PET-OMat-S (machine-learned potential) predicts that rhombohedral Ru2Ni2Cu3 (space group R3m) has a lowest optical phonon at the zone centre (negative if imaginary) of 51.26 cm⁻¹. AM05 gives Re substituting for Mo in MoCoNi2Si5 (space group I-4m2) (1 in 5) (remark: doubtful: it includes the strain energy of another functional's geometry) a substitution energy of 0.64 eV.